Computed values

Within PET-MAD-S 1.6+D3(BJ) (machine-learned potential), rhombohedral ordered In0.8Al0.2As0.8Sb0.2 (space group No. 160) is found to have an average volume per atom of 28 Å³ per atom.

Within PET-OMat-S+D3(BJ) (machine-learned potential), Mg7CdO8 (space group R-3m) is found to have a Tr(κ_L)/3 at 300 K of 14.13 W/(m·K), an in-plane (⊥ c) lattice thermal conductivity at 300 K of 18.04 W/(m·K), a κ_L along the c axis at 300 K of 6.318 W/(m·K) and an average κ_L at 300 K (isotopically pure) of 15.08 W/(m·K).

Within DFT (r2SCAN), monoclinic K3MgCoBiO6 (space group No. 5) is found to have a magnetic moment of 0.2 μB per atom.

cubic Sn3Pb5 (space group No. 215) was studied in PBEsol+D3(BJ) (remark: doubtful: it includes the strain energy of another functional's geometry), where its E_form equals 0.3 eV atom⁻¹.

cubic perovskite RbMgCl3 was studied in DFT (r2SCAN), where its unit-cell parameter a equals 5.006 Å, its crystal density equals 2.861 g cm⁻³, its mean NN distance equals 2.710 Å and its average distance between Rb and its 12 nearest neighbours equals 3.539 Å. Experiment gives RbMgCl3 (6H, P63/mmc) a density of 2.77 g/cm³ (single crystal).

tetragonal AgAlSiSe4 (space group No. 82) was studied in DFT (PBEsol), where its wavenumber of the lowest-lying optical phonon at the Brillouin zone centre (negative if imaginary) equals 48.30 cm-1, its direction-averaged optical dielectric constant equals 6.993, its directionally averaged long-wavelength refractive index equals 2.644 and its birefringence Δn (n_e − n_o) equals 0.006.

Within TM, hexagonal TaCu (space group No. 187) is found to have a density of states within about 0.2 eV of the Fermi energy of 0.597 states/eV per atom and a Fermi velocity averaged over the Fermi surface of 4.832 10⁵ m/s.

Within DFT (PBEsol), monoclinic PdAs2 (space group No. 15) (remark: without LO-TO splitting) is found to have a highest Γ-point phonon frequency of 268 cm-1.

Within DFT (PBEsol), LaRh2Zn3 (space group P6/mmm) (+1% uniaxial strain along [1-100]) is found to have a calculated energy gap of 0.0 eV.

W4MoC4 (space group I4/m) was studied in SCAN+rVV10, where its average volume per atom equals 11 Å³ per atom.

Within DFT (r2SCAN), WMoPt2 (space group Pmm2) is found to have an average volume per atom of 15 Å³ per atom.

isokite (CaMgPO4F) (sheared by +2.25% between the [100] and [010] axes) was studied in DFT (r2SCAN), where its wavenumber of the lowest-lying optical phonon at the Brillouin zone centre (negative if imaginary) equals 53.77 cm-1, its direction-averaged optical dielectric constant equals 2.623 and its directionally averaged long-wavelength refractive index equals 1.619. In the lab, unstrained CaMgPO4F (isokite, C2/c) shows a refractive index of 1.594 (at 589 nm, monoclinic).

Al2Se5 (space group I4/m) (-1% biaxial strain in the (001) plane) was studied in r²SCAN+D3(BJ)-ATM, where its wavenumber of the lowest-lying optical phonon at the Brillouin zone centre (negative if imaginary) equals 104.4 cm-1, its direction-averaged optical dielectric constant equals 8.732, its directionally averaged long-wavelength refractive index equals 2.955 and its birefringence Δn (n_e − n_o) equals -0.771.

Within hybrid DFT (HSE06), tetragonal Ta4Cr3 (space group No. 139) is found to have an E_form of 0.4 eV atom⁻¹.

MgZrFe4 (space group F-43m) was studied in EAM (force field), where its longitudinal acoustic velocity (polycrystalline average) equals 6.727 km/s, its transverse acoustic velocity v_T in polycrystalline form equals 3.627 km/s and its Debye temperature (elastic) equals 499.9 K.

rhombohedral RuAlCl6 (space group No. 166) (-2% uniaxial strain parallel to [0001]) was studied in DFT (r2SCAN) (remark: not the ground state), where its magnetic moment equals 0.0 μB per atom.